1. Co2Ge3RhSc3 (0 1 0) surface (Amm2, No. 38), 11.0 Å thin film: HISS density of states within about 0.2 eV of the Fermi level 0.323 states/eV per atom
2. Mg4NiAu2 (R-3m): PBEsol density of states within about 0.2 eV of the Fermi level 0.368 states/eV per atom, shear modulus (Hill average) 29.77 GPa, Young's modulus (Hill average) 79.15 GPa, elastic constant C11 120.6 GPa, elastic constant C12 64.22 GPa, elastic constant C13 52.25 GPa
3. CuGe2PtSr (I-4m2, No. 119): HISS density of states within about 0.2 eV of the Fermi level 0.380 states/eV per atom
4. NiPdSb (F-43m, No. 216): PBEsol density of states within about 0.2 eV of the Fermi level 0.633 states/eV per atom, mean Fermi velocity 6.781 10⁵ m/s, shear modulus (Hill average) 18.17 GPa, Young's modulus (Hill average) 52.34 GPa, elastic constant C11 177.8 GPa, elastic constant C12 128.7 GPa
5. Ta7V6 (10-11) surface (R-3m, No. 166), 12.9 Å thin film: r²SCAN+rVV10 density of states within about 0.2 eV of the Fermi level 1.055 states/eV per atom
6. Cr8Ru (1 1 0) surface (I4/mmm, No. 139), 6.0 Å thin film: r2SCAN (remark: doubtful: the cells may be in different spin or electronic states, so their differences needn't come from the stated change) density of states within about 0.2 eV of the Fermi level 0.700 states/eV per atom
7. Hf4Rh5Sc (1 1 0) surface (P4/mmm, No. 123), 6.9 Å thin film: HISS density of states within about 0.2 eV of the Fermi level 0.467 states/eV per atom
8. Co3Pt3Ni2 (Immm), (100) surface, 9.1 Å film: PBEsol density of states within about 0.2 eV of the Fermi level 1.318 states/eV per atom, spin polarisation near the Fermi level -69.84 %, largest spin moment on one atom 1.998 μB
9. AsBi2Se (10-10) surface (R-3m, No. 166), 10.6 Å thin film: r2SCAN density of states within about 0.2 eV of the Fermi level 0.260 states/eV per atom
10. GaNiTa (10-10) surface (P-62m, No. 189), 16.3 Å thin film: HSE06 density of states within about 0.2 eV of the Fermi level 0.517 states/eV per atom
11. CoNi5Pd2 (0 0 1) surface (Immm, No. 71), 15.0 Å thin film: r2SCAN density of states within about 0.2 eV of the Fermi level 1.050 states/eV per atom, spin polarisation near the Fermi level -73.12 %, largest spin moment on one atom 1.995 μB
12. Co3W (1 0 0) surface (I4/mmm, No. 139), 3.6 Å thin film: r2SCAN density of states within about 0.2 eV of the Fermi level 0.754 states/eV per atom, spin polarisation near the Fermi level -27.47 %, largest spin moment on one atom 1.852 μB
13. Hf2N4NbV (0 1 0) surface (Cm, No. 8), 6.2 Å thin film: r²SCAN+D3(BJ) density of states within about 0.2 eV of the Fermi level 0.379 states/eV per atom
14. Co2NiPt6 (0 1 0) surface (Fmmm, No. 69), 22.5 Å thin film: r2SCAN density of states within about 0.2 eV of the Fermi level 0.779 states/eV per atom, spin polarisation near the Fermi level -51.68 %, largest spin moment on one atom 2.265 μB
15. IrPt (1 0 0) surface (P4/nmm, No. 129), 5.5 Å thin film: HISS+SOC density of states within about 0.2 eV of the Fermi level 0.725 states/eV per atom
16. Y4Ru3Ni (I4/mmm), (100) surface, 4.7 Å film: HISS density of states within about 0.2 eV of the Fermi level 0.544 states/eV per atom